an isolated pair of neutral Si and Bi atoms, lowest electronic state found, head-on collision, by centre-of-mass energy
functional: scalar-relativistic r2SCAN
remark: not checked against measurements
distance of closest approach at 300 eV: 0.841 Å
distance of closest approach at 1000 eV: 0.596 Å
distance of closest approach at 3000 eV: 0.4137 Å